Calculated properties

hydrogenated amorphous silicon nitride (SiN:H) with 20% H (modelled as Si44N62H26), reaction Si-N + H2O → Si-OH + H-N of one molecule with one Si-N bond, at one 1.79 Å bond picked for a low transition state and for a low product, with the attacked Si bonded to 1 H and 3 N, and the leaving N to 1 H and 2 Si at angles of 109° and 136° to the bond, at the transition state | r2SCAN+rVV10 (remark: the glass is a bond-switching model) | Bader charge of the attacked Si 3.04 e | Bader charge of the leaving N -1.86 e | Bader charge of the molecule's O -1.40 e | Bader charge of the transferred H 0.64 e